formula & symmetry & theory & remark & result & lab value \\
\hline
HfPdGa2 & P4/mmm & DFT (r2SCAN) & - & states at the Fermi level per eV per atom of its element (Hf 5d) 0.75; states at the Fermi level per eV per atom of its element (Pd 4d) 0.32; states at the Fermi level per eV per atom of its element (Ga 4s) 0.039; states at the Fermi level per eV per atom of its element (Ga 4p) 0.19 & - \\
MgCr4S8 & R3m, No. 160 & DFT (r2SCAN) & - & states at the Fermi level per eV per atom of its element (Cr 3d) 0.26; states at the Fermi level per eV per atom of its element (S 3p) 0.24 & - \\
ScCo6Ga5 & Cmmm, No. 65 & DFT (r2SCAN) & - & states at the Fermi level per eV per atom of its element (Sc 3d) 0.13; states at the Fermi level per eV per atom of its element (Co 3d) 0.42; states at the Fermi level per eV per atom of its element (Ga 4s) 0.013; states at the Fermi level per eV per atom of its element (Ga 4p) 0.11 & - \\
Cs6K3AlSb4 & P63/mmc & r2SCAN + spin-orbit coupling & - & valence spin splitting 0.00 meV; valence spin splitting coefficient α 0.00 eV Å; conduction spin splitting 0.00 meV; conduction spin splitting coefficient α 0.00 eV Å & - \\
tetrachlorotitanium (TiCl4) & P2_1/c, No. 14 & r2SCAN+rVV10 & - & energy above hull 12 meV/atom; cohesive energy 3.92 eV/atom; density 2.20 g/cm³ & density = 2.06 g/cm³ (solid) \\
HfNb2Sn & P4/mmm, No. 123 & DFT (r2SCAN) & - & interband ε2 (0.5 eV) 56; interband ε2 (0.75 eV) 46; interband ε2 (1 eV) 34; interband ε2 (1.25 eV) 33; interband ε2 (1.5 eV) 32; interband ε2 (2 eV) 25 & - \\
Rb2PdI2Br4 & I4/mmm, No. 139 & r2SCAN+rVV10 & - & electrons per atom (filled shells, Br 4p) 5.5; band centre from the valence band top (filled shells, Br 4p) -2.13 eV & - \\
MgNi6Zn5 & Immm, No. 71 & DFT (r2SCAN) & - & interband ε2 (0.5 eV) 25; interband ε2 (0.75 eV) 25; interband ε2 (1 eV) 24; interband ε2 (1.25 eV) 23; interband ε2 (1.5 eV) 20; interband ε2 (2 eV) 13 & - \\
Pr3Cu3Sb4 & I-43d, No. 220 & DFT (r2SCAN) & 4f levels left out & gap slope with pressure -1.6 meV/GPa; calculated gap slope with log volume 0.12 eV; calculated least direct gap slope with log volume -0.73 eV; hydrostatic bulk modulus 76.8 GPa & - \\
Rb2CeCl8 & C2/m, No. 12 & r2SCAN+rVV10 & - & electron density of states mass 35 m_e; effective density of conduction states at 300 K 5.3e+21 per cm³; distance to the next conduction band 0.16 eV; hole mass 4.7 m_e; hole density of states mass 4.6 m_e; effective density of valence states at 300 K 2.5e+20 per cm³ & - \\
Sr3Rh & Cmcm, No. 63 & r2SCAN+rVV10 & - & mean Bader charge (Sr) 0.87 e; mean Bader charge (Rh) -2.61 e & - \\
PbSeCl & C2/m & r2SCAN+rVV10 & - & energy above hull 57 meV/atom; cohesive energy 3.27 eV/atom; density 6.04 g/cm³; formation energy with spin-orbit coupling -0.815 eV/atom & - \\
CuAuTe4 & P2/c, No. 13 & r2SCAN+rVV10 & - & plasma frequency 1.04 eV; rms Fermi velocity 4.05 ×10⁵ m/s; resistivity times mean free path 198 ×10⁻¹⁶ Ω m²; lowest plasma frequency 0.80 eV; highest plasma frequency 1.17 eV; resistivity times mean free path along best axis 165 ×10⁻¹⁶ Ω m² & - \\
SrCuMg(PO4)2 & P-1, No. 2 & hybrid DFT (HSE06) & - & calculated least direct gap 4.39 eV & - \\
Hf2TiAuC & P4/mmm, No. 123 & DFT (r2SCAN) & - & volume 16 Å³/atom & - \\
Na2TiSe3 & C2/m, No. 12 & DFT (r2SCAN) & - & field gradient Vzz (Ti) -0.47 ×10²¹ V/m²; field gradient's asymmetry (Ti) 0.38; quadrupole coupling size (Ti) 2.80 MHz; highest NQR line (Ti) 0.591 MHz & - \\